Simulation summary

amorphous Si3N4 functionalized with NH2 (4.3/nm²) and NH (4.3/nm²), etch step (*N)2(*NH)Si(OH) + H2O(g) + H2O(g) → (*N)(*NH)Si(OH)2 + *NH + H2O(g) (H2O breaking the Si-N back bond (to *N), with a second H2O as the proton's relay), Si site with initial bond lengths Si-O 1.64 Å and Si-N 1.71, 1.79, 1.86 Å, breaking the 1.86 Å bond, 1.16 nm² cell
functional: r2SCAN+rVV10
remark: its edge-sharing tetrahedra may be unusually reactive; one patch of a glass that a learned potential made; one site of one small amorphous model; the surface is metastable, as it has a lower form
ΔZPE of reaction (isolated reactants to isolated products): 0.13 eV

silicon carbide (SiC) [#216], sheared along [1-10] on (110), cell otherwise free to relax
functional: PBEsol
Cauchy shear stress τ under 21% shear deformation: 22.3 GPa
Cauchy shear stress τ under 24.5% shear deformation: 25.0 GPa
Cauchy shear stress τ under 28% shear deformation: 27.7 GPa
Cauchy shear stress τ under 31.5% shear deformation: 30.1 GPa
Cauchy shear stress τ under 35% shear deformation: 31.8 GPa
Cauchy shear stress τ under 38.5% shear deformation: 32.9 GPa

a-In-Ga-O (cation ratio In:Ga = 1:1), 12 O atoms (those within 4 Å of the defect) at an O vacancy (charge +2; the missing O was bonded to 3 Ga; nearest metals Ga at 2.0 Å, Ga at 2.2 Å, Ga at 2.3 Å, Ga at 3.2 Å and In at 3.5 Å)
functional: r2SCAN
remark: not checked against measurements; a learned potential made the glass; without the cell's charged background, about 0.2 eV higher per unit of positive charge
mean O 1s binding energy shift in the initial-state approximation, relative to the same atoms without the defect: 0.14 eV

polar orthorhombic (Pca21) HfO2 with N on 3.12% of the anion sites and compensating vacancies on 1.56% of the O sites, (001) film at -2% biaxial strain, Hf32O61N2 cell, uniform polarization reversal with the polar and spacer layers swapping roles
functional: HSE06 on r2SCAN+rVV10 geometries
theoretical energy gap (at the transition state): 4.82 eV